{"formula": "SrRhZnGe2", "sg": "I-4m2", "xc": "r2SCAN meta-GGA", "mean Bader charge on strontium atoms [e]": 1.38, "mean Bader charge on rhodium atoms [e]": -0.70, "mean Bader charge on zinc atoms [e]": 0.21, "mean Bader charge on germanium atoms [e]": -0.44}
{"formula": "BaC2O4", "sg": "P-1, No. 2", "xc": "r2SCAN meta-GGA", "zz component of the Ba electric-field-gradient tensor in its principal axis system [×10²¹ V/m²]": 9.45, "barium electric field gradient (EFG) asymmetry parameter": 0.43, "magnitude of C_Q(Ba) [MHz]": 53.9, "highest NQR transition frequency for Ba [MHz]": 27.8}
{"formula": "CuTaO3", "sg": "Pnma, No. 62", "xc": "r2SCAN meta-GGA", "energy above the convex hull [meV atom⁻¹]": 102, "crystal binding energy relative to isolated atoms [eV/atom]": 6.29, "volumetric mass density [g/cm3]": 8.66, "formation energy per atom including spin-orbit coupling [eV/atom]": -2.212}
{"formula": "BaRhGe", "sg": "P4/nmm, No. 129", "xc": "r2SCAN+rVV10", "remark": "metallic, and in good metals electrons carry most of the heat", "K/μ": 1.59, "longitudinal acoustic velocity [km s⁻¹]": 3.12, "sound velocity v_T (shear mode) [km s⁻¹]": 1.83, "mean acoustic wave velocity [km s⁻¹]": 2.03, "characteristic Debye temperature Θ [K]": 198, "lower limit of lattice thermal conductivity [W/(m·K)]": 0.41}
{"formula": "Sc4AuSnN", "sg": "Cmcm, No. 63", "xc": "r2SCAN meta-GGA", "real relative permittivity (n² − k²) at 633 nm": 6.1, "imaginary part of the relative permittivity at 633 nm": 16}
{"formula": "Sn4GeS6", "sg": "Cc, No. 9", "xc": "r2SCAN+rVV10", "d_NN(Ge–S) [Å]": 2.18, "d_NN(Sn–S) [Å]": 2.52}
{"formula": "NbMn4Ir", "sg": "F-43m, No. 216", "xc": "r2SCAN meta-GGA", "intensity reflection coefficient at 450 nm [%]": 56, "intensity reflection coefficient at 550 nm [%]": 59, "intensity reflection coefficient at 633 nm [%]": 62, "intensity reflection coefficient at 650 nm [%]": 62}
{"formula": "Mn2GeI6", "sg": "P-31m", "xc": "r2SCAN+U+rVV10", "m_e* [m0]": 1.30}